Computed values

RPBE + defect scattering theory gives substitutional Pt on the Si site (Pt_Si) in WSi2 (I4/mmm, no. 139) (remark: not checked against measurements; only the initial slope, as a whole at.% may add far less; may not be converged with the cell's size) a Δρ0,avg/c in the dilute limit of 151 μΩ cm per at.%.
r2SCAN + defect scattering theory gives off-center F on Si's site in TiSi2 (Cmcm) (the 4c Si site whose nearest neighbor is Si at 2.38 Å) (remark: not checked against measurements) a Δρ0,avg/c in the dilute limit of 58.3 μΩ cm per at.%, a residual resistivity increase per at.% of defects along [100], dilute limit of 43.7 μΩ cm per at.%, a specific residual resistivity along the b axis (dilute limit) of 94.9 μΩ cm per at.% and a dilute-limit defect resistivity per at.% for current along c of 36.2 μΩ cm per at.%.
LAK + defect scattering theory predicts that Au on the Al site (Au_Al) in AuAl2 (Fm-3m, no. 225) (remark: not checked against measurements; spin-orbit coupling would change it) has a residual resistivity increase per at.% of defects, dilute limit of 5.31 μΩ cm per at.%.
RPBE + defect scattering theory predicts that substitutional Ar on the Ni site (Ar_Ni) in NiAl (Pm-3m, no. 221) (remark: not checked against measurements) has a residual resistivity increase per at.% of defects, dilute limit of 14.2 μΩ cm per at.%.
PBEsol + defect scattering theory predicts that a Si interstitial (Si_i) in ScSi (Cmcm, no. 63) (remark: not checked against measurements) has a Δρ0,avg/c in the dilute limit of 44.1 μΩ cm per at.%.
RPBE + defect scattering theory gives off-center Cl on the Si site in NiSi2 (Fm-3m, no. 225) (remark: not checked against measurements; the real crystal may never be dilute in its defects) a residual resistivity increase per at.% of defects, dilute limit of 22.3 μΩ cm per at.%.
LAK + defect scattering theory predicts that a substitutional Sn atom (Sn_Ag) in Ag (Fm-3m, no. 225) has a residual resistivity increase per at.% of defects, dilute limit of 5.53 μΩ cm per at.%.
PBEsol + defect scattering theory gives O at an interstitial site (O_i) in CaSi (Cmcm, no. 63) (remark: not checked against measurements) a Δρ0,avg/c in the dilute limit of 27.7 μΩ cm per at.%.
PBEsol + defect scattering theory gives Ni vacancy in Ni2Al3 (P-3m1) (remark: not checked against measurements) a Δρ0,avg/c in the dilute limit of 10.3 μΩ cm per at.%.
LAK + defect scattering theory predicts that P on Co's site in CoSi (P213) (remark: not checked against measurements; only the initial slope, as a whole at.% may add far less; may not be converged with the cell's size) has a residual resistivity increase per at.% of defects, dilute limit of 2760 μΩ cm per at.%.
RPBE + defect scattering theory predicts that C at an interstitial site (C_i) in Al5Mo (R-3c, no. 167) (remark: not checked against measurements) has a Δρ0,avg/c in the dilute limit of 24.0 μΩ cm per at.%.
r2SCAN + defect scattering theory predicts that off-center O on the Ti site in Ti5Si3 (P63/mcm, no. 193) (4d Wyckoff site of Ti) (remark: not checked against measurements; only the initial slope, as a whole at.% may add far less) has a Δρ0,avg/c in the dilute limit of 120 μΩ cm per at.%, a residual resistivity increase per at.% of defects along [100], dilute limit of 142 μΩ cm per at.% and a dilute-limit defect resistivity per at.% for current along c of 76.2 μΩ cm per at.%.
PBEsol + defect scattering theory gives Pt on Ru's site in RuAl (Pm-3m) (remark: not checked against measurements) a residual resistivity increase per at.% of defects, dilute limit of 1.30 μΩ cm per at.%.
LAK + defect scattering theory gives substitutional Sn on the Al site (Sn_Al) in CuAl2 (I4/mcm, no. 140) (remark: not checked against measurements) a Δρ0,avg/c in the dilute limit of 0.805 μΩ cm per at.%.
PBEsol + defect scattering theory gives Cu on Mo's site in Mo3Si (Pm-3n) (remark: not checked against measurements) a residual resistivity increase per at.% of defects, dilute limit of 25.5 μΩ cm per at.%.
r2SCAN + defect scattering theory predicts that Cl substituting for Al in Mo3Al (Pm-3n) (remark: not checked against measurements) has a residual resistivity increase per at.% of defects, dilute limit of 23.6 μΩ cm per at.%.